DFT results

We ran transition-state theory on rev-vdW-DF2//r2SCAN+rVV10 on the reaction N-H* + MoCl5 → N-MoCl4* + HCl at a full inhibitor layer of 2,2,6,6-tetramethyl-3,5-heptanedione (enol) (bound by Hthd + NH2* → C11H19O2* + NH3; 1.7 per nm²), less one molecule per cell, on amorphous Si3N4 with 4.3×10¹⁴ cm⁻² NH2 and 4.3×10¹⁴ cm⁻² NH (lateral cell area 1.16 nm², under 10 Pa of gas) (remark: not checked against measurements; an unconfirmed saddle; its edge-sharing tetrahedra may be unusually reactive; one patch of a glass that a learned potential made; the adsorbed precursor is ionized, so this holds only at about one per cell; the reference layer relaxed to a lower form; the slab has a lower form; with estimated vibrations) and found that its log10 of the net rate per site in s⁻¹, ignoring competing reactions (250 °C) is 3.8, its log10 of the net rate per site in s⁻¹, ignoring competing reactions (400 °C) is 3.3 and its log10 of the net rate per site in s⁻¹, ignoring competing reactions (550 °C) is 2.6.
When a Si dangling bond back-bonded to three Si atoms near the Si2N2O/Si(001) interface (1.0 Å into the Si from interface 2, total charge 0, reaction: Si-H + HF → Si-F + H2) is calculated with r2SCAN + harmonic transition-state theory (remark: one path at one site in one model; the bonds that change differ from those named; only H's modes are counted, with one too many at the saddle; no tunnelling; not checked against measurements), the kinetic isotope effect on the forward rate, hydrogen over deuterium (at 125 °C) is 2.0, the kinetic isotope effect on the forward rate, hydrogen over deuterium (at 400 °C) is 1.4, the kinetic isotope effect on the reverse rate, hydrogen over deuterium (at 125 °C) is 1.6 and the kinetic isotope effect on the reverse rate, hydrogen over deuterium (at 400 °C) is 1.5.
When an O atom (in Cl3H2HfO3Ti; bonded to H, Hf and Ti) of the adsorbed product of the step Hf-O-H* + TiCl4 → Hf-O-TiCl3* + HCl (earlier: HfCl4 binds at O-H and loses Cl as HCl, then H2O replaces the grafted group's Cl with OH, releasing HCl (three times)) on hydroxylated α-cristobalite SiO2(101) (single silanols, 4.9 OH/nm²) (surface coverage 0.61 nm⁻²) is calculated with PBEsol ΔSCF on r2SCAN+rVV10 geometries (remark: its lab check passed, but had no case like this; the product may have lower forms), the core-level O 1s binding energy (from the vacuum level of the adsorbate-free surface, calibrated to one measured line) is 538.22 eV and the core-level O 1s binding-energy shift (relative to the substrate's own line) is 0.28 eV.
We ran r2SCAN on HSE06 geometries on an aluminum-for-hafnium substitution in ordered Hf0.5Zr0.5O2 (#7) (polar orthorhombic phase, Hf and Zr in alternate (001) planes, charge +1, spin 1, about C1 symmetry, nucleus: O with 1 Al at 1.88 Å and 2 Zr at 2.06 to 2.22 Å, 2.61 Å from the atom with the most spin) (remark: a lower, rearranged state exists; in a test radical the isotropic part was over 25% off the all-electron value) and found that its isotropic ¹⁷O hyperfine coupling a is -7.33 MHz and its axial ¹⁷O hyperfine coupling b (A∥ = a + 2b) is -6.01 MHz.
We ran transition-state theory on optB88-vdW//r2SCAN+rVV10 on the reaction AlMe3 → C3H8Al* + H* (by C-H scission; AlMe3 = trimethylaluminium) at a full inhibitor layer of butanethiol (bound by BuSH → C4H9S* + ½ H2; 5.7 per nm²) on bare (0001) face of ruthenium (lateral cell area 1.57 nm², under 10 Pa of gas) (remark: not checked against measurements; a higher saddle may lie on the way; from a constrained structure, not a true saddle; other bonds change too; the inhibitors move aside, over an unknown barrier; the top may be a constrained point on the way into the layer; with estimated vibrations) and found that its log10 of the rate constant of the reaction from the adsorbed state in s⁻¹ (250 °C) is -14.8.
We ran r2SCAN+rVV10 on the reaction MoO2Cl2 → MoO2Cl* + Cl* at a full inhibitor layer of (dimethylamino)trimethylsilane (bound by SiMe3(NMe2) → SiC5H14N* + ½ H2; 1.8 per nm²) on bare (111) face of platinum (surface cell area 1.67 nm²) and found that its Bader charge of the reacting Mo atom at the transition state is 2.25 e and its Bader charge of the reacting Cl atom at the transition state is -0.44 e.
When wurtzite AlN with Sc on 8.33% of the cation sites ((0001) film at +2% biaxial strain, one quasi-random Al44Sc4N48 cell) is calculated with DFT (PBEsol) (remark: the same calculation in HSE06 missed its lab check), the theoretical band gap (counting any defect levels) is 3.61 eV.
When wurtzite Al0.67Sc0.33N with C on 2.08% of the anion sites and O on 2.08% of the anion sites (stress-free, one quasi-random Al32Sc16CN46O cell) is calculated with r2SCAN+rVV10, the static permittivity perpendicular to c (at fixed strain) is 9.48 and the static permittivity along c (at fixed strain) is 13.50.